Formula	Functional	Remark	Result
vertical CdCl<sub>2</sub>/BiClTe heterostructure of monolayers	r2SCAN+rVV10 with HSE06 band edges	this method failed a lab check: barrier for holes	valence band offset of BiClTe with respect to CdCl<sub>2</sub> 2.98 eV
vertical LaOBr/ZrNBr heterostructure of monolayers	r2SCAN+rVV10 with HSE06 band edges	this method failed a lab check: barrier for holes	valence band offset of ZrNBr with respect to LaOBr 0.900 eV